Simulation summary

crystal & symmetry & system & theory & remark & result \\
\hline
D022 Ni3V (111) surface & No. 139 & no spin & r2SCAN & - & vacuum work function 4.62 eV \\
Al2BiP & I-42d & - & DD-r2SCANH with spin-orbit coupling & - & computed band gap 1.30 eV \\
orthorhombic copper metagermanate (001) surface & - & - & r2SCAN+U+rVV10 & - & surface energy per unit area 0.41 J/m2 \\
GdKO3Pd & No. 12 & - & r2SCAN & - & crystal density 6.51 g/cm^3; decomposition energy ΔEd (compound minus competing phases) 96 meV per atom; cohesive energy (E_coh) 4.99 eV atom⁻¹ \\
AlNiV (010) surface & No. 63 & - & the study of adsorption in BEEF-vdW (on RPBE's structures) & - & BEEF-vdW ensemble uncertainty in the H adsorption energy 0.07 eV; BEEF-vdW uncertainty in the adsorption energy of OH 0.24 eV; standard deviation of E_ads(H) − E_ads(OH) over the BEEF-vdW ensemble 0.26 eV \\
B2Ni5O10Zr (110) surface & No. 26 & - & r2SCAN+U & may be polar & surface energy per unit area 1.21 J/m2 \\
Al2As3In & No. 9 & - & r2SCAN & - & bulk elastic modulus 69 GPa \\
MgSc2O4 & Fd-3m & - & HSE06 & - & computed lowest direct bandgap 5.75 eV; crystal density 3.54 g/cm^3; decomposition energy ΔEd (compound minus competing phases) 38 meV per atom \\